Calculations on Ca2AlF7 [C2/m] with r2SCAN+rVV10 yield a formation enthalpy of -4.1 eV atom⁻¹.